With PET-OMat-S (machine-learned potential), we obtain for ordered In0.5Al0.5N (P3m1) an elastic tensor component C44 of 61.89 GPa, a ν_H of 0.287, a Vickers hardness (empirical model) of 11.09 GPa, a longitudinal wave speed c_L in a polycrystal of 6.797 km/s, a S-wave velocity of the polycrystalline material of 3.717 km/s and a Debye temperature Θ_D from the average sound velocity of 521.4 K.

Calculations on Pt2NCl (P42) (+0.5% biaxial strain in the (001) plane) with PET-OMat-S (machine-learned potential) yield a strain energy of 0.402 meV/atom and a ⟨σ_∥⟩ (tension positive) of 0.588 GPa.

With MACE-MPA-0 (machine-learned potential), we obtain for In2GaAlSe6 (P-6m2) a G_VRH of 13.57 GPa, an E_Hill of 37.75 GPa, an elastic tensor component C11 of 77.79 GPa, an elastic tensor component C12 of 68.38 GPa, an elastic tensor component C13 of 32.47 GPa and an elastic tensor component C33 of 97.79 GPa.

Calculations on ordered Pt2Ge0.5Si0.5 (P-6m2) with PBEsol yield an a of 4.132 Å, a c of 6.040 Å, a calculated density of 16.38 g/cm^3 and an average nearest-neighbor distance of 2.526 Å.